Computed values

## Ho₂FeSi₃ [P6₃/mmc]
GGA-PBE results
lattice constant a: 8.040 Å
lattice constant c: 7.826 Å